Simulation summary

Q: What does DFT-r2SCAN give for Ir on a lattice site in diamond cubic Si (Fd-3m, #227) (N↑ − N↓ equivalent to 0 μB at q = +1 and 1 μB at q = 0) (remark: other motions may carry the capture; the carrier changes its orbital on the way; such barriers missed their lab check, and real ones can be far lower)?
A: The E_b (Marcus), electron capture, q = +1 is 0.15 eV.